First-principles data

Formula; Functional; Distance to the nearest In atom (at its lowest site) [Å]; Height above the clean surface's outermost atom (at its lowest site) [Å]; Bader charge (at its lowest site) [e]; Magnitude of its Hirshfeld spin moment (at its lowest site) [μB]
F/InAs(110) (single adatom, bare surface); r²SCAN+rVV10; 1.98; 1.10; -0.76; 0.00